Computed values

When KRh2P2 (space group I4/mmm, no. 139) is calculated with DFT (r2SCAN) (remark: metallic, and in good metals electrons carry most of the heat), the electronic thermal conductivity by Wiedemann Franz at 300 K is 37 W/(m K), the bulk over shear modulus is 1.63, the longitudinal sound speed is 4.64 km/s, the transverse sound speed is 2.70 km/s, the mean sound speed is 2.99 km/s, the Debye temperature is 328 K and the minimum lattice thermal conductivity is 0.76 W/(m K).
When WMoAl2 (space group P4mm) is calculated with DFT (r2SCAN) (remark: metallic, and in good metals electrons carry most of the heat), the electronic thermal conductivity by Wiedemann Franz at 300 K is 52 W/(m K), the bulk over shear modulus is 1.57, the longitudinal sound speed is 6.21 km/s, the transverse sound speed is 3.65 km/s, the mean sound speed is 4.04 km/s, the Debye temperature is 485 K and the minimum lattice thermal conductivity is 1.2 W/(m K).
We ran DFT (r2SCAN) on NiIr (space group Pmmn) (remark: metallic, and in good metals electrons carry most of the heat) and found that its electronic thermal conductivity by Wiedemann Franz at 300 K is 63 W/(m K), its bulk over shear modulus is 2.21, its longitudinal sound speed is 5.15 km/s, its transverse sound speed is 2.74 km/s, its mean sound speed is 3.06 km/s, its Debye temperature is 391 K and its minimum lattice thermal conductivity is 1.1 W/(m K).
When PdAsS (space group P213) is calculated with DFT (r2SCAN) (remark: metallic, and in good metals electrons carry most of the heat), the electronic thermal conductivity by Wiedemann Franz at 300 K is 14 W/(m K), the bulk over shear modulus is 2.67, the longitudinal sound speed is 4.99 km/s, the transverse sound speed is 2.50 km/s, the mean sound speed is 2.80 km/s, the Debye temperature is 319 K and the minimum lattice thermal conductivity is 0.81 W/(m K).